DFT results

When demicheleite-(I) (bismuth thioiodide) (-4.5% strain along [100], no Poisson relaxation) is calculated with r²SCAN+D3(BJ), the average distance from each atom to its closest neighbor is 2.804 Å, the shortest center-to-vertex distance in the S coordination polyhedron is 2.598 Å and the maximum first-shell S–neighbour separation r_max is 2.735 Å.
We ran r²SCAN on NiAs-type PtSb in P63/mmc (+2% biaxial strain in the (0001) plane, other dimensions held) and found that its average distance from each atom to its closest neighbor is 2.793 Å, its shortest center-to-vertex distance in the Sb coordination polyhedron is 2.821 Å and its maximum first-shell Sb–neighbour separation r_max is 2.821 Å.
When Al4 As1 P3 in Amm2, orthorhombic (ε_biax = -3.6% in the (001) plane, all other strains zero) is calculated with LDA, the average distance from each atom to its closest neighbor is 2.311 Å, the shortest center-to-vertex distance in the As coordination polyhedron is 2.356 Å and the maximum first-shell As–neighbour separation r_max is 2.363 Å.
When a freestanding sheet of NbS2 (niobium(IV) sulfide) (keeping the NbSe2 lattice) is calculated with PBEsol, the average distance from each atom to its closest neighbor is 2.492 Å, the out-of-plane distance between the outermost atoms is 3.038 Å and the mean bond length between the S site and its 3 nearest neighbours is 2.492 Å.
When Ir2 Mg1 Sn1 in Fm-3m, cubic (keeping the MgNi2Sn lattice) is calculated with PBE, the average distance from each atom to its closest neighbor is 2.676 Å and the mean bond length between the Ir site and its 8 nearest neighbours is 2.676 Å.
When Ge6 Nb5 Ti5 in Amm2, orthorhombic (+3.6% strain along [100], no Poisson relaxation) is calculated with PBEsol, the average distance from each atom to its closest neighbor is 2.605 Å, the shortest center-to-vertex distance in the Ge coordination polyhedron is 2.558 Å and the maximum first-shell Ge–neighbour separation r_max is 3.240 Å.
We ran PBE on a freestanding sheet of Ga4 S5 Se1 (keeping the Sc4SeS5 lattice) (remark: doubtful) and found that its average distance from each atom to its closest neighbor is 2.274 Å.
We ran PBEsol on TiO2-II in Pbcn (-1.5% biaxial strain in the (001) plane, other dimensions held) and found that its average distance from each atom to its closest neighbor is 1.860 Å, its shortest center-to-vertex distance in the O coordination polyhedron is 1.860 Å and its maximum first-shell O–neighbour separation r_max is 2.048 Å.
When Mg1 Ni1 O8 Ti4 in F-43m, cubic (keeping the MgNiCr4O8 lattice) is calculated with PBEsol, the average distance from each atom to its closest neighbor is 1.936 Å and the mean bond length between the Ti site and its 6 nearest neighbours is 1.999 Å.
We ran PBEsol on defect chalcopyrite ZnGa2S4 in I-4 (remark: doubtful) and found that its average distance from each atom to its closest neighbor is 2.290 Å.
When a freestanding sheet of Al1 Sb1 Se2 Te1 (keeping the SbGaSe2Te lattice) is calculated with PBE, the average distance from each atom to its closest neighbor is 2.685 Å, the out-of-plane distance between the outermost atoms is 6.825 Å and the mean bond length between the Al site and its 3 nearest neighbours is 2.535 Å.
We ran PBEsol on MgZn5P in P4/mmm (on the lattice of MgPd5P) and found that its average distance from each atom to its closest neighbor is 2.547 Å and its mean first-shell distance ⟨R⟩ for the Zn site is 2.624 Å.